Simulation summary

Cs$_2$Ti$_5$O$_{11}$ (cesium titanium oxide) (C2/m), gap: own, wavelength: 589, thickness: 500 / r2SCAN / calculated blueshift of the optical absorption onset from the electronic band gap: 0.11 eV / calculated Kane energy at the minimum direct band gap: 0.07 eV / RI at 589 nm: 2.08 / birefringence at 589 nm: 0.112
Gd$_6$NiTe$_2$ (gadolinium nickel telluride) (P$\bar{6}$2m) / r2SCAN / net magnetization: 5.3 μ_B/atom